Task: estimate the DFT (r2SCAN) result for tin at the germanium position (Sn_Ge) (3-fold site) in ZrGe2N4 in R3m, #160 (1 in 8).
Answer: substitution energy 0.2 eV